| Formula | Space group | Functional | Result |
|---|---|---|---|
| monoclinic NaLaZnCd3P4 | Pm | GGA-PBEsol | volumetric mass density 5.295 g/cm3; average nearest-neighbor distance ⟨d_NN⟩ 2.619 angstrom; lattice parameter along the a axis 7.008 angstrom; cell length b 4.206 angstrom; c-axis length 7.325 angstrom; β (conventional cell) 90.37 degrees |
| orthorhombic In3AlSb4 | Pmm2 | GGA-PBE | volumetric mass density 5.121 g/cm3; average nearest-neighbor distance ⟨d_NN⟩ 2.786 angstrom; lattice parameter along the a axis 4.615 angstrom; cell length b 9.236 angstrom; c-axis length 6.531 angstrom; mean Sb–neighbor distance (4 nearest neighbors) 2.829 angstrom |